Q: What does ωB97X-D3(BJ) give for the transition state of the gas-phase protolysis Ni(tmeda)Cl2 + HI → Ni(tmeda)ClI + HCl (triplet path; tmeda: tetramethylethylenediamine)?
A: The breaking Ni–Cl bond length is 2.41 Å, the Mayer bond order of the scissile nickel–chlorine bond is 0.51, the breaking H–I bond length is 1.84 Å, the Mayer bond order of the scissile hydrogen–iodine bond is 0.53, the length of the forming Ni–I bond is 2.83 Å and the MBO(Ni···I) for the bond being formed is 0.46.